Calculated properties

With r²SCAN+rVV10, we obtain for the (010) surface of InGaAs2 [Pmn21] a surface energy per unit area of 0.68 J m⁻².
Calculations on Sc$_{3}$Hf$_{11}$C$_{13}$ [R$\bar{3}$m] with GGA-PBEsol yield a heat of formation of -0.87 eV per atom.